formula; system; method; remark; ionisation energy [eV]
Zr3SnS8; isolated sheet; HSE06 hybrid DFT; -; 7.08
dibismuth triselenide (Bi2Se3); isolated sheet; HSE06@PBE; -; 6.24
indium monochloride (InCl); isolated sheet; HSE06@PBE; -; 5.76
ordered GaTe0.5Se0.5; isolated sheet, uniaxial ε = +3% along the shortest lattice translation; HSE06 hybrid DFT; doubtful; 6.08
BiScSe2Te; isolated sheet; DFT (PBEsol); -; 5.88
TiSnS4; sheet, on the lattice of ZrSnS4; HSEsol; -; 7.22
Cd2PCl; isolated sheet, uniaxial strain εyy = +2.4%, y in-plane and ⊥ shortest lattice vector; MS2; doubtful; 4.47
ordered Bi2Se0.5S2.5; isolated sheet; DFT (PBE); doubtful; 6.44